Calculations on Ti₂V₂Si₃Pd (Pm, monoclinic) (uniaxial [001] strain of -1%) with MACE-MPA-0 (machine-learned potential) yield an E_strain of 0.373 meV/atom and a uniaxial stress (+ tensile, − compressive) of -0.797 GPa.
With EAM (force field), we obtain for Fe3Co2Ni (Cmmm) (+3% uniaxial strain along [100]) (remark: doubtful: it relaxed to a cell whose proportions differ from the given one's by over 8%) an E_strain of 4.680 meV/atom and a uniaxial stress (+ tensile, − compressive) of 4.571 GPa.
Calculations on ordered Zr₀.₅Ti₀.₅O₂ (I4̄m2, tetragonal) (uniaxial [110] strain of +2.4%) with DFT (LDA) yield an E_strain of 2.965 meV/atom and a uniaxial stress (+ tensile, − compressive) of 3.299 GPa.
Calculations on Mn₂CoNiSb₂ (R3m, rhombohedral) (under biaxial strain of +0.8% in the (112̄0) plane) with MACE-MPA-0 (machine-learned potential) yield an E_strain of 1.423 meV/atom and a mean in-plane stress σ∥ (positive = tensile) of 1.640 GPa.
With DFT-r2SCAN, we obtain for TlSe-type In₀.₅Ga₀.₅Se (under biaxial strain of -1.5% in the (100) plane) an E_strain of 2.819 meV/atom and a mean in-plane stress σ∥ (positive = tensile) of -1.117 GPa.
With GFN1-xTB (tight binding), we obtain for ordered Ge₀.₃Si₀.₇ (R3m, rhombohedral) (under biaxial strain of -1.6% in the (010) plane) an E_strain of 6.014 meV/atom and a mean in-plane stress σ∥ (positive = tensile) of -2.649 GPa.
Calculations on tetragonal barium titanate (uniaxial [001] strain of +0.8%) with rigid-ion Morse (force field) (remark: doubtful) yield an E_strain of 0.340 meV/atom and a uniaxial stress (+ tensile, − compressive) of 1.026 GPa.
With MACE-MPA-0 (machine-learned potential), we obtain for Ag3Zn3CdSn (Pmm2) (-1.6% biaxial strain in the (100) plane) an E_strain of 2.086 meV/atom and a mean in-plane stress σ∥ (positive = tensile) of -1.103 GPa.
With PET-OMat-S (machine-learned potential), we obtain for ordered Hf₀.₁₂₅Ti₀.₈₇₅Si (Pm, monoclinic) (ε_biax = -4.5% in the (001) plane, all other strains zero) an E_strain of 76.09 meV/atom and a mean in-plane stress σ∥ (positive = tensile) of -19.68 GPa.
Calculations on NbVN₂ (P6̄, hexagonal) (ε_biax = +3% in the (0001) plane, all other strains zero) with PET-OMat-S (machine-learned potential) yield an E_strain of 39.23 meV/atom and a mean in-plane stress σ∥ (positive = tensile) of 19.79 GPa.
With PBE+D3(BJ), we obtain for ordered Cd₀.₅Hg₀.₅BrI (P4̄m2, tetragonal) (under biaxial strain of +1.5% in the (001) plane) an E_strain of 0.834 meV/atom and a mean in-plane stress σ∥ (positive = tensile) of 0.254 GPa.
With optB88-vdW, we obtain for TiWAs₂ (Imm2, orthorhombic) (under biaxial strain of +0.5% in the (010) plane) an E_strain of 0.573 meV/atom and a mean in-plane stress σ∥ (positive = tensile) of 1.141 GPa.
With rigid-ion Morse (force field), we obtain for TiSiO4 (Cmmm) (-1.6% biaxial strain in the (010) plane) an E_strain of 10.29 meV/atom and a mean in-plane stress σ∥ (positive = tensile) of -11.33 GPa.
With SevenNet-l3i5 (machine-learned potential), we obtain for Pt₂TlS₃ (P3̄m1, trigonal) (under biaxial strain of -0.75% in the (0001) plane) an E_strain of 0.769 meV/atom and a mean in-plane stress σ∥ (positive = tensile) of -0.710 GPa.
With PBE+D3(BJ), we obtain for PbSiP₂ (P3m1, trigonal) (under biaxial strain of -0.8% in the (0001) plane) an E_strain of 1.404 meV/atom and a mean in-plane stress σ∥ (positive = tensile) of -1.093 GPa.
Calculations on LaPb₂TaO₆ (R3̄, rhombohedral) ([112̄0], [0001] shear strain component = +2.4%) with SevenNet-l3i5+D3(BJ) (machine-learned potential) yield an E_strain of 1.187 meV/atom and a shear component of the stress tensor of 1.031 GPa.
With DFT (LDA), we obtain for half-Heusler TiPtGe (under biaxial strain of -0.5% in the (111) plane) (remark: doubtful: it includes the strain energy of another functional's geometry) an E_strain of -1.545 meV/atom.
Calculations on chalcopyrite silver aluminum telluride (ε = +3% along [100], all other strain components zero) with PET-OMAD-S (machine-learned potential) yield an E_strain of 5.055 meV/atom and a uniaxial stress (+ tensile, − compressive) of 1.764 GPa.
With PET-OMat-S (machine-learned potential), we obtain for ZnSiO3 (Imm2) (-2% biaxial strain in the (010) plane) an E_strain of 11.95 meV/atom and a mean in-plane stress σ∥ (positive = tensile) of -11.04 GPa.
Calculations on KLi₃GeO₄ (P1̄, triclinic) (ε_biax = -1.5% in the (001) plane, all other strains zero) with DFT-PBEsol yield an E_strain of 3.162 meV/atom and a mean in-plane stress σ∥ (positive = tensile) of -2.571 GPa.
Calculations on ordered Ba₀.₅Sr₀.₅P₂O₆ (P2/m, monoclinic) ([100], [010] shear strain component = +1.5%) with optB88-vdW yield an E_strain of 0.960 meV/atom and a shear component of the stress tensor of 1.754 GPa.
With SevenNet-l3i5 (machine-learned potential), we obtain for Nd2BiO2 (I4/mmm) (+2% biaxial strain in the (001) plane) an E_strain of 8.636 meV/atom and a mean in-plane stress σ∥ (positive = tensile) of 2.949 GPa.
Calculations on NbW₂MoSe₈ (Pmm2, orthorhombic) (under biaxial strain of -1.5% in the (010) plane) with PBE+D3(BJ) yield an E_strain of 6.635 meV/atom and a mean in-plane stress σ∥ (positive = tensile) of -3.513 GPa.
Calculations on a two-dimensional structure of ordered Hf₀.₄Zr₀.₆S₂ (-2.4% in-plane biaxial strain) with DFT-r2SCAN yield an E_strain of 14.27 meV/atom and a mean in-plane 2D stress (positive = tensile) of -2.605 N/m.
Calculations on Fe₉Pt₂Ge (Cmmm, orthorhombic) (uniaxial [100] strain of -0.5%) with PET-OMat-S (machine-learned potential) yield an E_strain of 0.077 meV/atom and a uniaxial stress (+ tensile, − compressive) of -0.414 GPa.
Calculations on Zn2SnGeO6 (C2/m) (-2% uniaxial strain along [001]) with DFT-r2SCAN yield an E_strain of 4.100 meV/atom and a uniaxial stress (+ tensile, − compressive) of -5.494 GPa.
With MACE-MPA-0 (machine-learned potential), we obtain for Sr2FeNbO6 (P4/mmm) (+4.5% biaxial strain in the (110) plane) an E_strain of 40.24 meV/atom and a mean in-plane stress σ∥ (positive = tensile) of 10.30 GPa.
With DFT-PBEsol, we obtain for K₂GeF₆ (potassium hexafluorogermanate) (P3̄m1, trigonal) (uniaxial [0001] strain of +1%) an E_strain of -0.056 meV/atom and a uniaxial stress (+ tensile, − compressive) of 0.389 GPa.
Calculations on ordered CdS₀.₂₅Se₀.₂₅Te₀.₅ (P3m1, trigonal) (uniaxial [0001] strain of +2%) with optB88-vdW yield an E_strain of 1.892 meV/atom and a uniaxial stress (+ tensile, − compressive) of 0.970 GPa.
With SevenNet-0+D3(BJ) (machine-learned potential), we obtain for Cu2InAlO4 (P-3m1) (+0.8% biaxial strain in the (0001) plane) an E_strain of 0.946 meV/atom and a mean in-plane stress σ∥ (positive = tensile) of 1.577 GPa.
Calculations on wurtzite CuCl (P63mc) (+1.5% biaxial strain in the (0001) plane) with GFN1-xTB (tight binding) yield an E_strain of 2.150 meV/atom and a mean in-plane stress σ∥ (positive = tensile) of 1.113 GPa.
Calculations on a two-dimensional structure of HfNI (hafnium nitride iodide) (-2% in-plane biaxial strain) with DFT-PBEsol yield an E_strain of 13.77 meV/atom and a mean in-plane 2D stress (positive = tensile) of -5.727 N/m.